Calculated properties

Within r²SCAN+rVV10, a surface Ir atom (bonded to 9 Ir, and to Cl of the adsorbate; 0.1 Å above the adsorbate-free surface's top heavy atom; one of 4 alike) beside intact adsorbed SnCl4 on uncovered (111) face of iridium (coverage 0.98 per nm²) (remark: partly dissociated, with a bond stretched by over 18%; at best metastable, as a reacted form is lower) is found to have a length of the shortest iridium–iridium bond of 2.69 Å, a maximum Ir–Ir bond length of 2.77 Å and a bond length between surface Ir and adsorbate Cl of 2.38 Å.